DFT results

compound	space group	case	theory	remark	result
α-cristobalite SiO2(101) with 4.9 single silanols per nm²	-	O atom (in C9H21HfO3; bonded to C and Hf; accepting an H bond from O; one of 3 alike) of the adsorbed product of the step O-H* + Hf(OiPr)4 → O-Hf(OiPr)3* + iPrOH, coverage 0.61 per nm²	r2SCAN on r2SCAN+rVV10 geometries	the product may have lower forms	initial-state Bader charge of O (no core hole) -1.22 e; net Bader charge of the core-ionized oxygen atom, core-hole charge included -0.71 e; Bader electrons gained by the adsorbate upon core-hole creation (overestimates the charge transfer) 0.15; CLS_max − CLS_min for O 1s over like atoms (initial state) 0.10 eV
a shorted capacitor of polar (Pca21) Hf0.5Zr0.5O2 (001) between Ti-ended TiN(111) electrodes	-	4 cation planes thick, ordered alloy, rock-salt TiN strained to fit the film, abrupt single-domain model, polarization counted from cubic fluorite, polarity named as it started	r2SCAN+rVV10	not checked against measurements	avg. out-of-plane polar cation–anion offset (bulk) 0.29 Å
CCCC_ads on ruthenium (101̄5)	-	-	rev-vdW-DF2	-	total net Bader charge summed over the adsorbate atoms -1.50 e; ΔΦ (after minus before adsorption) at one adsorbate per 1.35 nm² 0.13 eV; wavenumber of the stiffest harmonic adsorbate mode 1139 cm-1
product complex of the gas-phase protolysis CoCp(CO)2 + HCl → CoCl(CO)2 + CpH	-	singlet	ωB97X-D3(BJ)	-	H-C internuclear distance for the bond formed in going from reactants to products 1.10 Å; Mayer bond order of the H–C bond formed in the reaction 0.94
H_i near the interfaces of HfO₂ with a SiO₂ interlayer on Si(001)	-	0.7 Å into the Si from interface 1, the upper (001) face of Si against SiO2, bonded to 2 Si at charge +1, bonded to 1 Si at charge -1	HISS	one site in one model; a metastable level in HSE06; the same calculation in HSE06 missed its lab check	ε(+1/0) − E_VBM, Si 1.12 eV; ε(0/-1) − E_VBM, Si 1.18 eV
Zr₂Au intermetallic	I4/mmm	r2SCAN structure	DFT (PBEsol)	the lattice has imaginary phonons at 295 K in one or more functionals	⟨v_F⟩ 5.15 ×10⁵ m/s
isolated system of one neutral titanium atom and one neutral tantalum atom	-	lowest electronic state found, head-on collision, by centre-of-mass energy	scalar-relativistic r2SCAN	not checked against measurements; r2SCAN's free Ti atom has a configuration that isn't the lowest in CCSD(T); lacks spin-orbit coupling, which matters here	closest-approach distance at 1 eV 1.639 Å; closest-approach distance at 3 eV 1.577 Å; closest-approach distance at 10 eV 1.452 Å; closest-approach distance at 30 eV 1.277 Å; closest-approach distance at 100 eV 1.048 Å
pyrrole adsorbed on bare Co(0001)	-	coverage 1.19 per nm², intact	r2SCAN+rVV10	-	q_ads (Bader, net) -0.41 e; ΔWF on adsorption -1.56 eV; absolute Hirshfeld spin moment of the adsorbate 0.26 Bohr magnetons
amorphous In-Ga-Zn oxide (In:Ga:Zn = 2:2:1)	-	O atom (bonded to 1 In, 1 Ga and 1 Zn at 1.83 to 2.18 Å), defect-free, quenched sample 8	LAK on r2SCAN geometries	such values missed their lab check; a learned potential made the glass; the sign means little, as η is near 1	¹⁷O quadrupolar coupling constant C_Q -2.78 MHz
Si0.5Ge0.5(100)-(2×1), with one H on each dimer atom	-	GeH4 adsorbed, 1.22 nm² cell	transition-state theory on rev-vdW-DF2//r2SCAN+rVV10	not checked against measurements; one random arrangement of the alloy	common logarithm of k_des in s⁻¹ for the molecularly adsorbed species leaving intact at 150 °C 12.9
vacancy-compensated Dy-doped ZrO₂ (monoclinic, P21/c) with 12.5% Dy on cation sites and 3.12% vacancies on O sites	-	stress-free, one quasi-random Zr28Dy4O62 cell	DFT-LDA	not checked against measurements; a more distorted form of the stress-free polar phase is lower	energy relative to the polar orthorhombic Pca2_1 phase -30.1 meV per formula unit
MoO2Cl2 adsorbed on Si-terminated tetragonal MoSi2(112) precovered with 12.1 O per nm²	-	1.24 nm² cell	rev-vdW-DF2	this method missed its lab check on clean surfaces; the surface itself rearranges; an adsorbed state may be short-lived; it may split as it lands; the layer has a lower arrangement that the search missed; may include a further rebuilding of the surface	E_ads (negative if bound) -1.37 eV
β-silicon nitride	-	Ti_{Si}, neutral, 1e20 defects/cm³, averaged over directions	HSE06 (partly with r2SCAN force constants) + T-matrix and Boltzmann transport	the same calculation in r2SCAN missed its lab check; this method makes the pure crystal's conductivity far too high; a defect's relative effect may be much too large	reduction in lattice thermal conductivity at 300 K 47 %
silicon (Si)	Fd3̄m	B interstitial at the 90° Shockley partial dislocation, Burgers vector 1/6⟨112⟩, line along ⟨110⟩, glide plane (111), core structure: glide set, with the single-period reconstruction, one defect per 15.4 Å of line	DFT (r2SCAN)	this method missed its lab check	dislocation binding energy with the Fermi level at the middle of the band gap, positive if attractive, defect charge +1 in the bulk and 0 at the dislocation core 2.10 eV; segregation energy to the dislocation for charge state +1, sign chosen so that positive means attraction 1.67 eV; segregation energy to the dislocation for charge state 0, sign chosen so that positive means attraction 2.40 eV; segregation energy to the dislocation for charge state -1, sign chosen so that positive means attraction 2.58 eV
gas-phase dissociation BF3(PMe3)⁺ (in loosely held pieces) → BF2(PMe3) + F⁺	-	-	ωB97M-V//ωB97X-D3(BJ)	not checked against measurements	0 K dissociation energy 16.10 eV
polar Pca2₁ phase of ZrO₂ with 6.25 cat.% Mg and compensating vacancies on 3.12% of O sites	-	stress-free, one quasi-random Zr30Mg2O62 cell	DFT (r2SCAN)	not checked against measurements	mean electronic dielectric constant 4.87
In₂O₃ in the amorphous state	-	O atom (of a hydroxyl; neighbours In at 2.17 Å (which has 6 O), In at 2.37 Å (6 O), In at 2.45 Å (5 O); H at 0.976 Å; 0.98 Å from the defect) at an O vacancy holding two H (charge +2; as one H on metal and a hydroxyl; the missing O was bonded to 4 In; nearest metals In at 2.0 Å, In at 2.3 Å, In at 2.4 Å, In at 3.0 Å and In at 3.7 Å)	HSE06 ΔSCF on r2SCAN geometries	a learned potential made the glass; without the cell's charged background, about 0.2 eV higher per unit of positive charge	XPS chemical shift ΔE_b of the O 1s level relative to its mean in the defect-free film 1.75 eV
Cu2ScAl	Fm-3m	-	DFT (PBEsol)	not checked against measurements	ρ₀λ product (constant mean free path approximation) 12.1 ×10⁻¹⁶ Ω m²
Co_Se in free-standing monolayer 2H-WSe₂	-	-	r2SCAN+rVV10	not checked against measurements	formation energy when neutral (from hcp Co and solid Se) 3.97 eV
tetragonal (P42/nmc) Hf0.5Zr0.5O2 with Ga on 6.25% of the cation sites and compensating vacancies on 1.56% of the O sites	-	clamped to the polar phase's (111) plane at -2% biaxial strain, in its own lowest orientation, one quasi-random Hf15Zr15Ga2O63 cell	r2SCAN+rVV10	this method missed its lab check; the tetragonal cell is distorted, and is tetragonal only on average; the cell is held, and may deform if free	average low-frequency dielectric constant at constant strain 34.8; static relative permittivity perpendicular to the film plane, strain held fixed, 4-fold axis inclined about 55° to the normal 39.9; lowest principal low-frequency permittivity at constant strain, electronic plus ionic 18.7; intermediate principal static dielectric constant (strain-clamped) 38.4; maximum principal static dielectric constant, strain-clamped 47.4
interstitial Co in a-SiN:H with 20 at.% H	-	Fermi level at mid-gap	PBEsol on r2SCAN geometries	not checked against measurements; the glass is a bond-switching model; no lower charge was tried; this method may prefer other sites	equilibrium charge state -1 e
Ga₂O₃ in the amorphous state	-	O atom (neighbours Ga at 1.87 Å (which has 4 O), Ga at 1.90 Å (4 O), Ga at 2.13 Å (4 O); 2.45 Å from the defect) at an O vacancy (charge +1; the missing O was bonded to 3 Ga; nearest metals Ga at 1.8 Å, Ga at 1.9 Å, Ga at 2.6 Å, Ga at 3.1 Å and Ga at 3.5 Å)	HSE06 on r2SCAN geometries	not checked against measurements; a learned potential made the glass; this form is never the stable one in HSE06	contact hyperfine parameter for O-17 -110 MHz; ¹⁷O hyperfine tensor eigenvalue closest to zero -101 MHz; intermediate-magnitude principal value of the ¹⁷O hyperfine tensor -101 MHz; largest-magnitude ¹⁷O A-tensor principal component -129 MHz
W(110) (clean surface)	-	1,2-ethanedithiol adsorbed, 1.13 nm² cell, gas at 10 Pa	transition-state theory on r2SCAN+rVV10	-	log10(equilibrium coverage) of the molecularly adsorbed species at 250 °C, as a fraction of sites and with reactions neglected 0.0
In–P hydrolysis (cluster: In(OH)₂(H₂O)-PH₂, model for: InP, reagent and solvent: water)	-	2 further explicit waters, in pure water, hydrolysis	ωB97M-V/C-PCM//B3LYP-D4	this method missed its lab check; the metal has fewer neighbors than in many solids, so may react far more easily than its film; the metal may hold too few waters; ωB97M-V's barriers on metals are below measured ones	largest free energy barrier at 25 °C measured from the reactants or any preceding minimum 98.3 kJ/mol; log10 of the Eyring rate constant per bond (s⁻¹) in pure water at 25 °C -4.4